argon at the sigma-3 (110) CSL twist boundary of body-centred cubic Mo, A = 0.84 nm² per solute; RPBE (remark: the same calculation in r2SCAN missed its lab check); segregation energy from a substitutional site in bulk Mo (negative if bound) (most stable site) -0.50 eV
Hf at the coincidence interface of Mo(110) with TiN(001), one solute atom per 0.84 nm², matched at 12:10 surface cells, rotated by 26.2°, TiN strained by -1.9% and -4.1%; RPBE (remark: not checked against measurements; an idealized interface, with no sites tried inside the TiN); segregation energy from a substitutional site in bulk Mo (negative if bound) (most stable site) -0.57 eV